First-principles data

* SrRhO₆I (space group P312, #149): DFT (r2SCAN) (remark: without LO-TO splitting) top optical phonon 671 cm-1
* HfSnS₂Te₂ (space group P3m1, #156), +1% uniaxial strain along [11-20]: r2SCAN+D3(BJ) (remark: without LO-TO splitting) top optical phonon 298 cm-1
* CdGaAsSe (space group R3m, #160): DFT (r2SCAN) (remark: without LO-TO splitting) top optical phonon 245 cm-1
* Ta₅Fe (space group P4/mmm, #123): HSEsol (remark: without LO-TO splitting) top optical phonon 236 cm-1
* CsCuS (space group Cmcm), +2.4% uniaxial strain along [010], other dimensions held: DFT-PBEsol (remark: without LO-TO splitting) top optical phonon 425 cm-1
* Rb₂LiAlF₆ (space group P3̄m1, #164), -1% biaxial strain in the (11-20) plane: DFT (r2SCAN) (remark: without LO-TO splitting) top optical phonon 722 cm-1
* CoCuAl₂ (space group Fm3̄m, #225): DFT-PBEsol (remark: without LO-TO splitting) top optical phonon 331 cm-1
* TaVWRu (space group P4mm, #99), -4.5% uniaxial strain along [110], other dimensions held: DFT (r2SCAN) (remark: without LO-TO splitting) top optical phonon 320 cm-1
* CaCd₂Zn₂Se₅ (space group R3m, #160): DFT (r2SCAN) (remark: without LO-TO splitting) top optical phonon 269 cm-1
* L12 Ni₃Si, +2% uniaxial strain along [110], other dimensions held: DFT-PBEsol (remark: without LO-TO splitting) top optical phonon 326 cm-1
* WGeSi (space group P6̄2m, #189): PET-OMat-S (machine-learned potential) (remark: without LO-TO splitting) top optical phonon 401 cm-1
* In3AlAs4 (space group P3m1), +1.5% biaxial strain in the (0001) plane: DFT (LDA) (remark: without LO-TO splitting) top optical phonon 346 cm-1